DFT results

CsTa3O6(SeO3)2 (space group P-3m1), Ba on Cs's site by hybrid DFT (HSE06) => transition level ε(+1/0) measured from the VBM 4.13 eV, transition level ε(+1/0) measured down from the CBM 0.01 eV
(001) SrPd2Si2 surface (space group No. 139), terminated by Si over 2 Pd by DFT (r2SCAN) => vacuum work function 4.70 eV
monoclinic HfO2, Mg_Hf–Si_Hf center by PBE0 (remark: some electrons of Mg_Hf–Si_Hf(-3) may be the host's own) => transition level ε(-2/-3) measured from the VBM 5.41 eV
(20-1) Ag2CuFeF7 surface (space group No. 15), terminated by half a layer of F over F and F, from the bulk band edges by hybrid DFT (HSE06) => electron affinity 4.37 eV
Y2ZnS4 (space group No. 62), point defect N_S, Wyckoff position 4c at (0.41, 0.25, 0.27) by r²SCAN with HSE06 band edges => zero-phonon transition energy for electron capture by the q = 0 defect 3.00 eV, Franck–Condon shift for electron capture at charge 0 0.61 eV, avg. phonon energy (e⁻ capture at q = 0) 33 meV, lower bound on the HR factor for electron capture at charge 0 18.6, classical energy barrier to non-radiative electron capture by the defect in charge state 0 2.38 eV, emission maximum assuming radiative electron capture by a center of charge 0 2.40 eV
(110) Ag2AlBS4 surface (space group No. 82), terminated by S over AgB, from the bulk band edges by DFT (r2SCAN) => VBM depth below vacuum 6.07 eV
Cd4ZnTe5 (space group R3m), Cd vacancy, site 3a at 0 0 0.4, in the growth that favours it most by r²SCAN+rVV10 with HSE06 band edges (remark: further charges may be stable) => formation energy at the VBM for charge state -1 1.76 eV, formation energy at the VBM for charge state -2 2.48 eV
alpha-TeO2, point defect V_O by r²SCAN with HSE06 band edges (remark: further charges may be stable) => emission bandwidth at room temperature for electron capture by a center of charge +2 0.68 eV